First-principles data

tetragonal ZrPt6Cu intermetallic [P4/mmm, no. 123], under 8 GPa; r²SCAN; reflectance at 589 nm 58.23 %; refractive index at 589 nm 4.396; extinction coefficient at 589 nm 3.602; refractive index at 193 nm 1.280; extinction coefficient at 193 nm 1.906